DFT results

According to HISS, a Hf-on-Ti substitution (Hf(Ti)) in corundum-type O3Ti2 (1 in 16) has a DOS within ~0.4 eV of E_F of 0.060 states/eV per atom. According to LDA, Co2IrNi3GeSi5 (space group Pmm2) has a DOS within ~0.4 eV of E_F of 0.425 states/eV per atom, a spin polarization around the Fermi energy of -6.75 % and a largest on-site spin moment of 0.413 Bohr magnetons.